DFT results

According to r2SCAN+rVV10, (cyclopentadienyl)tris(dimethylamido)hafnium adsorbed on (3 NH2 + 1 NH3) per 4 top Al atoms on AlN(0001) (simulation cell cross-section 1.00 nm²) (remark: not checked against measurements; the polar slab has an unscreened field) has a molecular adsorption energy (negative if bound) of -0.79 eV.
At the RPBE//r2SCAN+rVV10 level, MoCl5 adsorbed on native-oxide model for ruthenium consisting of a disordered RuO2 layer on Ru(0001) with 3.8 OH per square nanometre (simulation cell cross-section 1.57 nm²) (remark: not checked against measurements; includes a change of the surface's moments; includes a rearrangement of the surface; its electronic state is in doubt; one patch of a glass that a learned potential made) shows a molecular adsorption energy (negative if bound) of -0.68 eV.
According to r2SCAN+rVV10, RuO4 adsorbed on (101) surface of α-cristobalite SiO2 with 4.9 single Si-OH groups per nm² (simulation cell cross-section 1.63 nm²) (remark: not checked against measurements) has a molecular adsorption energy (negative if bound) of -0.45 eV.
According to optB88-vdW//r2SCAN+rVV10, dicarbonyl(cyclopentadienyl)(ethyl)ruthenium adsorbed on Pt (111), bare (simulation cell cross-section 1.07 nm²) (remark: not checked against measurements; its electronic state is in doubt) has a molecular adsorption energy (negative if bound) of -2.18 eV.
At the r2SCAN+rVV10 level, bis(cyclopentadienyl)dihydridomolybdenum adsorbed on a full inhibitor layer of acetic acid (bound by AcOH + OH* → C2H3O2* + H2O; 5.4 per nm²) on amorphous Al2O3 with 7.2 OH per nm² (1.11 nm² cell) (remark: not checked against measurements; one patch of a glass that a learned potential made; the reference layer relaxed to a lower form; the slab has a lower form) shows a molecular adsorption energy (negative if bound) of -0.64 eV.
According to rev-vdW-DF2//r2SCAN+rVV10, tricarbonyl(cycloheptatriene)molybdenum adsorbed on O-terminated TiN(111) with 1 ML O on the sites of the next N layer and H on 1/3 of the O atoms (simulation cell cross-section 0.93 nm²) (remark: not checked against measurements) has a molecular adsorption energy (negative if bound) of -0.83 eV.
At the r2SCAN+rVV10 level, Mo(CO)6 adsorbed on a full inhibitor layer of trichloro(propyl)silane (bound by Si(nPr)Cl3 + H* → SiC3H7Cl2* + HCl; 2.6 per nm²), less one molecule per cell, on amorphous Si3N4 film surface with NH2 and NH site densities of 4.3 and 4.3 nm⁻², respectively (simulation cell cross-section 1.16 nm²) (remark: not checked against measurements; one patch of a glass that a learned potential made; the slab has a lower form) shows a molecular adsorption energy (negative if bound) of -0.53 eV.
At the r2SCAN+rVV10 level, tetrakis(ethylmethylamido)hafnium adsorbed on a full inhibitor layer of trimethoxy(propyl)silane (bound by Si(nPr)(OMe)3 → SiC5H13O2* + CH2O* + ½ H2; 2.0 per nm²) on W (110), bare (simulation cell cross-section 1.48 nm²) (remark: not checked against measurements) shows a molecular adsorption energy (negative if bound) of -1.00 eV.
According to r2SCAN+rVV10, (cyclopentadienyl)tris(dimethylamido)hafnium adsorbed on a full inhibitor layer of 3-hexyne (bound by hexyne → C6H9* + ½ H2; 2.7 per nm²), less one molecule per cell, on bare Cu(111) (1.48 nm² cell) (remark: not checked against measurements) has a molecular adsorption energy (negative if bound) of -1.00 eV.
At the optB88-vdW//r2SCAN+rVV10 level, HfCl4 adsorbed on a full inhibitor layer of butylphosphonic acid (bound by BuPO3H2 + OH* → PC4H10O3* + H2O; 3.3 per nm²), less one molecule per cell, on a-HfO2 slab with 6.7 surface OH per nm² (simulation cell cross-section 1.19 nm²) (remark: not checked against measurements; includes a rearrangement of the surface; one patch of a glass that a learned potential made) shows a molecular adsorption energy (negative if bound) of -1.82 eV.
According to ωB97M-V//r2SCAN+rVV10, tricarbonyl(2,3-dimethylbutadiene)ruthenium adsorbed on a-Ta2O5 slab with 4.7 surface OH per nm² (simulation cell cross-section 1.27 nm²) (remark: not checked against measurements; one patch of a glass that a learned potential made; the slab has a lower form) has a molecular adsorption energy (negative if bound) of -1.20 eV.
According to optB88-vdW//r2SCAN+rVV10, H2O adsorbed on a full inhibitor layer of aniline (bound by aniline + OH* → C6H6N* + H2O; 4.2 per nm²) on model native oxide of Cu: Cu2O(100), bridging OH coverage 5.6 per nm² (simulation cell cross-section 1.43 nm²) (remark: r2SCAN+rVV10 missed its lab check on layers' densities and losses) has a molecular adsorption energy (negative if bound) of -0.42 eV.